First-principles data

A two-dimensional crystal of GeSSe (space group P2₁/c, no. 14) (1L) was studied in SCAN+rVV10 (remark: doubtful: it includes the strain energy of another functional's geometry), where its enthalpy of formation equals -0.28 eV atom⁻¹.